Within TM, a neutral Sr antisite on the Hf site in rhombohedral HfSrO3 [R-3c] (40-atom supercell) is found to have a total spin magnetic moment of the cell of 2 μB and a largest atomic spin magnetic moment of 0.203 μB.

triclinic Sb12Se2Te21 [P1] (dopants far apart) was studied in MACE-MPA-0+D3(BJ) (machine-learned potential) (remark: doubtful: the cell's symmetry or starting geometry may have kept it from a lower structure), where its energy change ΔE on forming the pair from isolated defects equals -0.100 eV.

the orthorhombic VCuRb2S4(010) surface [Fddd] (d_slab = 9.9 Å) was studied in HSE, where its valence band maximum below the vacuum level equals 4.94 eV.

monoclinic Ta2Ca2O7 [C2/m] was studied in HSE, where its theoretical Eg equals 6.30 eV.